Computed values

| Crystal | Space group | Functional | Remark | Formation energy from the elements [eV/atom] |
|---|---|---|---|---|
| titanium copper oxide TiCu<sub>3</sub>O<sub>4</sub> | Cm | hybrid DFT (HSE06) | doubtful: it includes the strain energy of another functional's geometry | -1.40 |
| lanthanum scandium oxide La<sub>3</sub>ScO<sub>6</sub> | Amm2 | DFT (PBEsol) | - | -3.48 |